Q: What does r²SCAN give for La3FeSn3 in C2/m?
A: The largest spin moment within a sphere is 2.99 μB.

Task: estimate the r²SCAN result for SrPt2Ga2 in P4/nmm.
Answer: mean Bader basin volume (Sr) 17.8 Å³, mean Bader basin volume (Pt) 25.8 Å³ and mean Bader basin volume (Ga) 14.8 Å³

Task: estimate the r²SCAN result for BaNi2Zn in Pmma.
Answer: interband ε2 (3 eV) 10 and interband ε2 (5 eV) 4.8

Task: estimate the r2SCAN+rVV10 result for Fr2YAgI6 in Fm-3m.
Answer: electron effective mass 0.42 electron masses

Q: What does r²SCAN give for the 151Eu Mössbauer resonance in Eu2PdAuIn4 in Amm2?
A: The mean isomer shift against EuF3 is -9.1 mm/s.

Task: estimate the r2SCAN+rVV10 result for C32H36Cl2N4O4Ru in P-1.
Answer: electron effective mass 6.50 electron masses

Q: What does r²SCAN give for Ti6AlSb in Amm2?
A: The elastic constant (C44) is 32.4 GPa, the elastic constant (C55) is 58.3 GPa and the elastic constant (C66) is 60.0 GPa.

Task: estimate the r²SCAN result for Ba2In3Ga4Ge in P-4m2.
Answer: states at the Fermi level per eV per atom of its element (Ge 4p) 0.28